P at the coincidence boundary between Ru (0001) and TiN (001), interfacial solute density of one atom per 1.01 nm², 16:11 surface cells in coincidence at 4.3°, TiN side strained by 3.1% and -0.2% by r2SCAN (remark: not checked against measurements; an idealized interface, with no sites tried inside the TiN) => solute free-surface segregation energy, TiN fracture surface vs bulk Ru substitutional site (negative if favourable) -0.50 eV
Zn at the coincidence interface of Ru(0001) with Ta-terminated WC-type TaN(0001), one solute atom per 1.01 nm², matched at 16:13 surface cells, rotated by 13.9°, TaN strained by 2.2% and 2.2% by r2SCAN (remark: not checked against measurements; an idealized interface, with no sites tried inside the TaN; the host has moments that may be an artifact; the conductor would break within itself first) => free-surface segregation energy of a solute from a substitutional site in bulk Ru to the Ru fracture surface (negative if bound) -1.27 eV
Ge at the (10-12)[1-210] symmetric tilt grain boundary in hcp Ru, one solute atom per 0.69 nm² by r2SCAN (remark: not checked against measurements) => free-surface segregation energy, ΔE_seg^FS, relative to substitutional solute in bulk Ru, for the lowest-energy site on either fracture surface (negative = segregation favored) -2.31 eV